At the r2SCAN and r2SCAN+rVV10 level, α-F4PbSn (remark: has imaginary modes) shows an ion-clamped dielectric constant of 3.69, a refraction index of 1.92, an optical birefringence of 0.087, a reflectance in the transparent region below the gap of 0.099, a clamped-ion polarisability of 10.6 Å³ per formula unit and a highest infrared-active longitudinal optical mode frequency of 446 1/cm.
At the r2SCAN meta-GGA level, BaC2Ni [Amm2] shows a directionally averaged high-frequency permittivity of 11.42.
At the r2SCAN meta-GGA level, wurtzite CSi shows a vibrational Helmholtz energy A_vib at 50 K of 112 meV atom⁻¹, a vibrational Helmholtz energy A_vib at 100 K of 112 meV atom⁻¹, a vibrational Helmholtz energy A_vib at 200 K of 110 meV atom⁻¹, a vibrational Helmholtz energy A_vib at 298 K of 103 meV atom⁻¹, a vibrational Helmholtz energy A_vib at 600 K of 58 meV atom⁻¹ and a vibrational Helmholtz energy A_vib at 1000 K of -51 meV atom⁻¹.
At the r2SCAN+U level, Ga2O7V2 [C2/c] shows a one-dimensional r.m.s. amplitude of vibration of gallium atoms at 298 K of 0.080 Å, a one-dimensional r.m.s. amplitude of vibration of vanadium atoms at 298 K of 0.079 Å and a one-dimensional r.m.s. amplitude of vibration of oxygen atoms at 298 K of 0.103 Å.